rev-vdW-DF2 predicts that an ordered monolayer of the alkyne C8H6 (Si-H* + R-C≡CH → Si-CH=CHR*, R = phenyl) on H-passivated Si(111) surface with one H per top-layer Si (3.91 × 10¹⁴ molecules/cm², 2 per cell) (remark: this kind of calculation missed its lab check; such tilts were far too large) has an average cant angle of the tails, measured from the surface normal of 6 °. rev-vdW-DF2 gives an ordered monolayer of the thiol C12H26S (R-SH → RS* + H*, R = dodecyl, H* on a surface anion) on (001) face of bare monoclinic HfO2 (2.53 × 10¹⁴ molecules/cm², 2 per cell) (remark: this kind of calculation missed its lab check; such tilts were far too large; includes a rearrangement of the surface) an average cant angle of the tails, measured from the surface normal of 64 °.